{"compound": "triclinic ordered TiPtS3Te0.5Se0.5", "space_group": "P1, #1", "method": "r2SCAN50", "calculated band gap Eg [eV]": 2.57}
{"compound": "Ti2O", "space_group": "P42/mnm", "method": "DFT (PBEsol)", "electronic DOS in a window of about ±0.2 eV centered on the Fermi energy [states/eV per atom]": 0.625}
{"compound": "pyrite-type SnO2", "space_group": "Pa-3", "system": "+1.12% shear strain between [110] and [001]", "method": "r2SCAN meta-GGA", "elastic strain energy [meV per atom]": 0.534, "shearing stress (τ) [GPa]": 1.374}
{"compound": "RuPd4NiSi3", "space_group": "Amm2", "method": "MACE-MPA-0 (machine-learned potential)", "lowest zone-center optical phonon frequency (negative if imaginary) [cm-1]": 71.94}